## ordered Si0.5Sn0.5 in Pmna, #53
DFT-HSE06 results
D(E) averaged from about 0.2 eV below to about 0.2 eV above EF: 0.061 states/eV per atom